DFT results

Ti4Mo3 (space group Cm) / PBEsol / B_0: 166 GPa
SnGe2SiSe8 (space group P2) / PET-OMat-S (machine-learned potential) / B_0: 14 GPa
Nb2Ni (space group P4/nmm) / r2SCAN / B_0: 190 GPa
ZrTaTiWC4 (space group Cm) / PET-OMat-S (machine-learned potential) / B_0: 278 GPa